Computed values

Calculations on CuCrTe4 in P2/m, No. 10 ((100) in-plane biaxial strain of -3%) with DFT (r2SCAN) yield a density of states within about 0.2 eV of the Fermi level of 0.328 states/eV per atom, a spin polarisation near the Fermi level of -30.42 %, a largest spin moment on one atom of 3.071 μB, an energy relative to the unstrained cell of 14.22 meV/atom and a mean in-plane stress, positive in tension of -2.765 GPa.

With DFT (r2SCAN), we obtain for Mg3Pt2Rh in P4/mmm, No. 123 a density of states within about 0.2 eV of the Fermi level of 0.245 states/eV per atom.

Calculations on Ag2In2SnSb in P-4m2 with hybrid DFT (HSE06) yield a density of states within about 0.2 eV of the Fermi level of 0.369 states/eV per atom.

With PBEsol+SOC, we obtain for Ta2MoCr in Fm-3m a density of states within about 0.2 eV of the Fermi level of 0.841 states/eV per atom.